r2SCAN+rVV10 gives an Al atom (bonded to 3 C, and to N of the surface) of intact adsorbed AlMe3 on AlN(0001), with NH2 on three in four of the top Al atoms and NH3 on the rest (coverage 1.00 per nm²) (remark: the slab has an unscreened polarization field) a shortest Al–C bond of 1.98 Å, a largest bonded Al–C distance of 1.99 Å, a distance from adsorbate Al to the bonded surface N atom of 2.09 Å and a vertical distance above the highest heavy atom of the adsorbate-free surface of 2.2 Å.
r2SCAN+rVV10 gives an Al atom (in C2H6Al; bonded to 2 C, and to 2 F of the surface) of reacted AlMe3 (split into C2H6Al (on F) and CH3 (on Al)) on non-crystalline Al2O3 carrying 7.2 fluorine atoms per nm² of surface (θ = 0.90 nm⁻²) (remark: one small patch, and a learned potential made the glass; the surface is metastable, as it has a lower form; other products may be lower) a shortest Al–C bond of 1.93 Å, a largest bonded Al–C distance of 1.94 Å, a shortest Al–F bond length to the surface of 1.82 Å, a distance from Al to the farthest surface F atom bonded to it of 1.83 Å and a vertical distance above the highest heavy atom of the adsorbate-free surface of 0.6 Å.
r2SCAN+rVV10 predicts that an Al atom (bonded to 3 C, and to O of the surface) of intact adsorbed AlMe3 on amorphous HfO2 with 6.7 OH per nm² (coverage 0.84 per nm²) (remark: one small patch, and a learned potential made the glass; a bond of the surface opens) has a shortest Al–C bond of 1.96 Å, a largest bonded Al–C distance of 2.07 Å, a distance from adsorbate Al to the bonded surface O atom of 1.81 Å and a vertical distance above the highest heavy atom of the adsorbate-free surface of 1.5 Å.
r2SCAN+rVV10 gives an Al atom (bonded to 2 C and Cl, and to 2 Ni of the surface) of intact adsorbed AlMe2Cl on bare (010) surface of NiSi (space group Pnma, b < a and b < c) (θ = 0.89 nm⁻²) (remark: the thin slab distorts; the surface is metastable, as it has a lower form; at best metastable, as a reacted form is lower) a shortest Al–C bond of 1.94 Å, a largest bonded Al–C distance of 2.04 Å, a bond length d(Al-Cl) of 2.46 Å, a shortest Al–Ni bond length to the surface of 2.43 Å, a distance from Al to the farthest surface Ni atom bonded to it of 2.44 Å and a vertical distance above the highest heavy atom of the adsorbate-free surface of 2.1 Å.
r2SCAN+rVV10 predicts that an Al atom (in C4H10Al; bonded to 2 C, and to O of the surface) of reacted AlEt3 (split into C4H10Al (on O) and C2H5 (on Si)) on amorphous SiO2 with 4.1 OH per nm² (coverage 0.69 per nm²) (remark: one small patch, and a learned potential made the glass; the surface is metastable, as it has a lower form; other products may be lower) has a shortest Al–C bond of 1.95 Å, a largest bonded Al–C distance of 1.96 Å, a distance from adsorbate Al to the bonded surface O atom of 1.73 Å and a vertical distance above the highest heavy atom of the adsorbate-free surface of 0.4 Å.
r2SCAN+rVV10 predicts that an Al atom (in C2H6Al; bonded to 2 C, and to 2 O of the surface) of reacted AlMe3 (split into C2H6Al (on O and Zn) and CH3 (on In)) on bare amorphous InGaZnO4 (coverage 0.86 per nm²) (remark: one small patch, and a learned potential made the glass; other products may be lower) has a shortest Al–C bond of 1.95 Å, a largest bonded Al–C distance of 2.09 Å, a shortest Al–O bond length to the surface of 1.80 Å, a distance from Al to the farthest surface O atom bonded to it of 1.81 Å and a vertical distance above the highest heavy atom of the adsorbate-free surface of -0.1 Å.